DFT results

HSE06 gives Mg3SiS [Imma] (remark: doubtful: it includes the strain energy of another functional's geometry) an E_form of -0.50 eV per atom.
SevenNet-l3i5 (machine-learned potential) gives K2TlPO4 [I-42m] an E_form of -1.93 eV per atom.
rev-vdW-DF2 gives MoPt2S5Te [Cm] an E_form of -0.40 eV per atom.
SOGGA predicts that Sr2In3 [Fdd2] (remark: doubtful: it includes the strain energy of another functional's geometry) has an E_form of -0.43 eV per atom.
HSE06 predicts that Hf2Au3 [P4/nmm] (remark: doubtful: it includes the strain energy of another functional's geometry) has an E_form of -0.59 eV per atom.
GGA-PBEsol gives ZrTiV2N4 [R3m] an E_form of -1.49 eV per atom.
HSE06 predicts that Mg4Ag5Zn [P4/mmm] (remark: doubtful: it includes the strain energy of another functional's geometry) has an E_form of -0.20 eV per atom.
r²SCAN gives MgLa2IrRh2Ga4 [I212121] an E_form of -0.74 eV per atom.
HSE06 predicts that Na6OTe2 [P-3m1] has an E_form of -1.08 eV per atom.
LDA gives CsKS [P4/nmm] (remark: doubtful: it includes the strain energy of another functional's geometry) an E_form of -1.17 eV per atom.
r²SCAN gives YTiCu5Pd [Pmm2] an E_form of -0.23 eV per atom.
vdW-DF3-opt1 gives La5Ag4Sn [P4/mmm] (remark: doubtful: it includes the strain energy of another functional's geometry) an E_form of -0.36 eV per atom.
optPBE-vdW gives MgZn7SeTe7 [Pmm2] an E_form of -0.56 eV per atom.
BLYP gives orthorhombic inverse perovskite Sr3SiO (remark: doubtful: it includes the strain energy of another functional's geometry) an E_form of -1.39 eV per atom.
LDA gives Zr2PdS6 [P-1] (remark: doubtful: it includes the strain energy of another functional's geometry) an E_form of -1.21 eV per atom.
GGA-PBEsol predicts that Pd2Au4In3 [C2/c] has an E_form of -0.28 eV per atom.
r²SCAN+rVV10 predicts that Ti2CoNiGe2 [Pmc2_1] has an E_form of -0.65 eV per atom.
MS1 gives Zr6GaBi2 [P-62m] an E_form of -0.55 eV per atom.
GGA-PBEsol predicts that TiSnSi2O8 [Pmmm] has an E_form of -2.46 eV per atom.
GGA-PBEsol gives Y2AlCo2Ir [C2/m] an E_form of -0.53 eV per atom.
HSE06 gives Co5GaC2 [Immm] (remark: not the ground state; doubtful) an E_form of 0.17 eV per atom.
r²SCAN gives Sc2PdAg [P4/mmm] an E_form of -0.60 eV per atom.
MACE-MPA-0+D3(BJ) (machine-learned potential) gives Bi2As2Se4TeS [P2/m] an E_form of -0.23 eV per atom.
MACE-MPA-0 (machine-learned potential) predicts that FeCu2Al4 [I4/mmm] has an E_form of -0.27 eV per atom.